DFT results

When AgGaSe2 (I-42d) is measured, the Debye temperature is 156 K (chalcopyrite). At the DFT (r2SCAN) level, chalcopyrite silver gallium selenide shows a highest phonon frequency of 263 cm-1, a highest longitudinal phonon frequency at gamma of 263 cm-1, a mean phonon frequency of 138 cm-1, a Debye temperature of the mean phonon frequency of 264 K, a widest phonon gap of 30 cm-1 and a zero point energy of 25.6 meV/atom. According to r²SCAN+rVV10, Rb2CuTaSe4 (space group Fddd) has a rms displacement at 298 K (Rb, a) of 0.159 Å, a rms displacement at 298 K (Rb, b) of 0.162 Å, a rms displacement at 298 K (Rb, c) of 0.163 Å, a rms displacement at 298 K (Cu, a) of 0.108 Å, a rms displacement at 298 K (Cu, b) of 0.159 Å and a rms displacement at 298 K (Cu, c) of 0.166 Å. At the r²SCAN+U level, Ba3Mn2O8 (space group R-3m) shows a magnetic moment of 0.00 μB per atom. At the DFT (r2SCAN) level, Ca3Ga2P4 (space group Pnnm) (at 600 K) shows a frequency below which heat is carried (50%) of 58 cm-1 and a frequency below which heat is carried (90%) of 168 cm-1. At the DFT (r2SCAN) level, O3-type NaCrS2 (space group R-3m) shows a rms displacement at 298 K (Na, c) of 0.111 Å, a rms displacement at 298 K (Na, perpendicular to c) of 0.120 Å, a rms displacement at 298 K (Cr, c) of 0.081 Å, a rms displacement at 298 K (Cr, perpendicular to c) of 0.070 Å, a rms displacement at 298 K (S, c) of 0.084 Å and a rms displacement at 298 K (S, perpendicular to c) of 0.079 Å. At the hybrid DFT (HSE06) level, the Mg 2p3/2 core level of magnesium vanadium oxide (Mg$_{2}$VO$_{3}$) (space group P-3m1) shows a binding energy from the valence band top of 50.08 eV. At the DFT (r2SCAN) level, gold indium sulfide (AuInS$_{2}$) (space group R-3m) (at 300 K) shows a median speed (heat carriers along the worst direction) of 1.4 km/s and a median lifetime (heat carriers along the worst direction) of 54 ps. At the r²SCAN+rVV10 and r²SCAN level, TaCuAg2Te4 (space group P-42m, tetragonal) shows a mean longitudinal polar phonon of 14 meV.